Calculated properties

According to r2SCAN, vacancy-mediated migration of indium in IrO<sub>2</sub> [No. 136] (Ir sublattice, paired with V_Ir, rich limits at the elemental references or the onset of spontaneous vacancy formation, other compounds not considered) (remark: this method missed its lab check; diffusion in real samples may be far faster) has an Ir-rich activation energy for diffusion via equilibrium vacancies of 8.68 eV and an O-rich activation energy for diffusion via equilibrium vacancies of 5.83 eV.
According to RPBE on r2SCAN geometries, vacancy-mediated migration of tungsten in MoP [No. 187] (Mo sublattice, paired with V_Mo, rich limits at the elemental references or the onset of spontaneous vacancy formation, other compounds not considered) (remark: the same calculation in r2SCAN missed its lab check; a structure wasn't relaxed in its final electronic state; diffusion in real samples may be far faster) has a Mo-rich activation energy for diffusion via equilibrium vacancies of 6.17 eV and a P-rich activation energy for diffusion via equilibrium vacancies of 4.91 eV.
At the optB86b-vdW on r2SCAN geometries level, vacancy-mediated migration of hafnium in CoSi<sub>2</sub> [No. 225] (Hf on an Co site next to an Co vacancy, the lowest-energy complex having Hf shifted to Si's site, μ limits set by elemental references or spontaneous vacancies, other phases excluded) (remark: the same calculation in r2SCAN missed its lab check; a structure wasn't relaxed in its final electronic state; an upper bound; diffusion in real samples may be far faster) shows a Co-rich activation energy for diffusion via equilibrium vacancies of 3.69 eV and a Si-rich activation energy for diffusion via equilibrium vacancies of 2.35 eV.
According to optB86b-vdW on r2SCAN geometries, Sb migration by the vacancy mechanism in Rh [Fm-3m] (on Rh's site, paired with a vacancy of Rh) (remark: the same calculation in r2SCAN missed its lab check on differences between solutes) has an intrinsic diffusion activation energy (equilibrium vacancies) of 3.53 eV and an activation energy for diffusion with a frozen-in vacancy concentration of 1.48 eV.
At the PBEsol on r2SCAN geometries level, vacancy-mediated migration of gallium in Ti<sub>3</sub>SiC<sub>2</sub> [No. 194] (substitutional on the Si site, paired with V_Si) (remark: the same calculation in r2SCAN missed its lab check; diffusion in real samples may be far faster) shows an equilibrium-vacancy diffusion activation energy with μ_Si set to bulk Si of 3.39 eV.
According to optB86b-vdW on r2SCAN geometries, vacancy-mediated migration of gold in RuTi [No. 221] (Ru sublattice, paired with V_Ru, rich limits at the elemental references or the onset of spontaneous vacancy formation, other compounds not considered) (remark: the same calculation in r2SCAN missed its lab check; an upper bound; diffusion in real samples may be far faster) has a Ru-rich activation energy for diffusion via equilibrium vacancies of 6.34 eV and a Ti-rich activation energy for diffusion via equilibrium vacancies of 4.81 eV.
At the RPBE on r2SCAN geometries level, vacancy-mediated migration of cobalt in Mo<sub>3</sub>Al [No. 223] (Mo sublattice, paired with V_Mo, rich limits at the elemental references or the onset of spontaneous vacancy formation, other compounds not considered) (remark: the same calculation in r2SCAN missed its lab check; an upper bound; diffusion in real samples may be far faster) shows a Mo-rich activation energy for diffusion via equilibrium vacancies of 5.41 eV and an Al-rich activation energy for diffusion via equilibrium vacancies of 5.10 eV.
According to r2SCAN, vacancy-mediated migration of lanthanum in IrSi [No. 62] (at a Si lattice site with a paired Si vacancy, cell axes ordered b < a < c, rich limits bounded by the pure elements or by spontaneously forming vacancies, no competing compounds included) (remark: this method missed its lab check; may not be converged with the cell's size; an upper bound; diffusion in real samples may be far faster) has an Ir-rich activation energy for diffusion via equilibrium vacancies of 1.67 eV and a Si-rich activation energy for diffusion via equilibrium vacancies of 3.13 eV.
According to optB86b-vdW on r2SCAN geometries, vacancy-mediated migration of sodium in Hf [No. 194] (substitutional on the Hf site, paired with V_Hf) (remark: the same calculation in r2SCAN missed its lab check on differences between solutes) has an intrinsic diffusion activation energy (equilibrium vacancies) of 3.18 eV and an activation energy for diffusion with a frozen-in vacancy concentration of 0.85 eV.
At the RPBE on r2SCAN geometries level, Rh migration by the vacancy mechanism in Cu [Fm-3m] (on Cu's site, paired with a vacancy of Cu) (remark: the same calculation in r2SCAN missed its lab check on differences between solutes) shows an intrinsic diffusion activation energy (equilibrium vacancies) of 2.09 eV and an activation energy for diffusion with a frozen-in vacancy concentration of 1.12 eV.
According to optB86b-vdW on r2SCAN geometries, Ta migration by the vacancy mechanism in ZrB2 [P6/mmm] (on Zr's site, paired with a vacancy of Zr, rich limits set by the pure elements or spontaneous vacancies, ignoring other compounds) (remark: the same calculation in r2SCAN missed its lab check; may not be converged with the cell's size; diffusion in real samples may be far faster) has a Zr-rich activation energy for diffusion via equilibrium vacancies of 11.90 eV and a B-rich activation energy for diffusion via equilibrium vacancies of 8.74 eV.
According to PBEsol on r2SCAN geometries, vacancy-mediated migration of antimony in Ni<sub>2</sub>Al<sub>3</sub> [No. 164] (Al sublattice, paired with V_Al, rich limits at the elemental references or the onset of spontaneous vacancy formation, other compounds not considered) (remark: the same calculation in r2SCAN missed its lab check; an upper bound; diffusion in real samples may be far faster) has a Ni-rich activation energy for diffusion via equilibrium vacancies of 2.58 eV and an Al-rich activation energy for diffusion via equilibrium vacancies of 3.62 eV.
At the r2SCAN level, vacancy-mediated migration of magnesium in V<sub>2</sub>N [No. 162] (substitutional on the V site, paired with a V vacancy, chemical potentials limited by the elemental phases or spontaneous vacancy formation, competing compounds neglected) (remark: this method missed its lab check; diffusion in real samples may be far faster) shows a V-rich activation energy for diffusion via equilibrium vacancies of 5.25 eV and a N-rich activation energy for diffusion via equilibrium vacancies of 3.61 eV.
According to RPBE on r2SCAN geometries, vacancy-mediated migration of sodium in Nb<sub>2</sub>N [No. 162] (Nb sublattice, paired with V_Nb, rich limits at the elemental references or the onset of spontaneous vacancy formation, other compounds not considered) (remark: the same calculation in r2SCAN missed its lab check; diffusion in real samples may be far faster) has a Nb-rich activation energy for diffusion via equilibrium vacancies of 5.77 eV and a N-rich activation energy for diffusion via equilibrium vacancies of 4.55 eV.
According to PBEsol on r2SCAN geometries, Ag migration by the vacancy mechanism in VN [P-6m2] (on V's site, paired with a vacancy of V, rich limits set by the pure elements or spontaneous vacancies, ignoring other compounds) (remark: the same calculation in r2SCAN missed its lab check; a structure wasn't relaxed in its final electronic state; diffusion in real samples may be far faster) has a V-rich activation energy for diffusion via equilibrium vacancies of 7.26 eV and a N-rich activation energy for diffusion via equilibrium vacancies of 4.50 eV.
According to RPBE on r2SCAN geometries, vacancy-mediated migration of chromium in NiAl [No. 221] (Al sublattice, paired with V_Al, rich limits at the elemental references or the onset of spontaneous vacancy formation, other compounds not considered) (remark: the same calculation in r2SCAN missed its lab check; diffusion in real samples may be far faster) has a Ni-rich activation energy for diffusion via equilibrium vacancies of 2.78 eV and an Al-rich activation energy for diffusion via equilibrium vacancies of 3.82 eV.
At the r2SCAN level, vacancy-mediated migration of lanthanum in Mo<sub>3</sub>Si [No. 223] (Mo sublattice, paired with V_Mo, rich limits at the elemental references or the onset of spontaneous vacancy formation, other compounds not considered) (remark: this method missed its lab check; diffusion in real samples may be far faster) shows a Mo-rich activation energy for diffusion via equilibrium vacancies of 4.05 eV and a Si-rich activation energy for diffusion via equilibrium vacancies of 3.60 eV.
At the PBEsol on r2SCAN geometries level, vacancy-mediated migration of cadmium in Ir [No. 225] (substitutional on the Ir site, paired with V_Ir) (remark: the same calculation in r2SCAN missed its lab check on differences between solutes) shows an intrinsic diffusion activation energy (equilibrium vacancies) of 4.30 eV and an activation energy for diffusion with a frozen-in vacancy concentration of 2.46 eV.
According to optB86b-vdW on r2SCAN geometries, vacancy-mediated migration of germanium in MoC [No. 187] (Mo sublattice, paired with V_Mo, rich limits at the elemental references or the onset of spontaneous vacancy formation, other compounds not considered) (remark: the same calculation in r2SCAN missed its lab check; diffusion in real samples may be far faster) has a Mo-rich activation energy for diffusion via equilibrium vacancies of 8.35 eV and a C-rich activation energy for diffusion via equilibrium vacancies of 7.90 eV.
According to optB86b-vdW on r2SCAN geometries, vacancy-mediated migration of cobalt in RhAl [No. 221] (Rh sublattice, paired with V_Rh, rich limits at the elemental references or the onset of spontaneous vacancy formation, other compounds not considered) (remark: the same calculation in r2SCAN missed its lab check; an upper bound; diffusion in real samples may be far faster) has a Rh-rich activation energy for diffusion via equilibrium vacancies of 5.04 eV and an Al-rich activation energy for diffusion via equilibrium vacancies of 3.31 eV.
According to r2SCAN, vacancy-mediated migration of gallium in WSi<sub>2</sub> [No. 139] (Si sublattice, paired with V_Si, rich limits at the elemental references or the onset of spontaneous vacancy formation, other compounds not considered) (remark: this method missed its lab check; may not be converged with the cell's size; diffusion in real samples may be far faster) has a W-rich activation energy for diffusion via equilibrium vacancies of 2.44 eV and a Si-rich activation energy for diffusion via equilibrium vacancies of 2.91 eV.
At the r2SCAN level, vacancy-mediated migration of beryllium in ZrN [No. 225] (Zr sublattice, paired with V_Zr, rich limits at the elemental references or the onset of spontaneous vacancy formation, other compounds not considered) (remark: this method missed its lab check; diffusion in real samples may be far faster) shows a Zr-rich activation energy for diffusion via equilibrium vacancies of 5.09 eV and a N-rich activation energy for diffusion via equilibrium vacancies of 2.87 eV.
According to optB86b-vdW on r2SCAN geometries, vacancy-mediated migration of yttrium in Al<sub>3</sub>Sc [No. 221] (Y on an Al site next to an Al vacancy, the lowest-energy complex having Y shifted to Sc's site, μ limits set by elemental references or spontaneous vacancies, other phases excluded) (remark: the same calculation in r2SCAN missed its lab check; diffusion in real samples may be far faster) has an Al-rich activation energy for diffusion via equilibrium vacancies of 2.28 eV and a Sc-rich activation energy for diffusion via equilibrium vacancies of 1.64 eV.
According to RPBE on r2SCAN geometries, vacancy-mediated migration of silver in NiSi<sub>2</sub> [No. 225] (Ag on an Ni site next to an Ni vacancy, the lowest-energy complex having Ag shifted to Si's site, μ limits set by elemental references or spontaneous vacancies, other phases excluded) (remark: the same calculation in r2SCAN missed its lab check; an upper bound; diffusion in real samples may be far faster) has a Ni-rich activation energy for diffusion via equilibrium vacancies of 4.47 eV and a Si-rich activation energy for diffusion via equilibrium vacancies of 3.53 eV.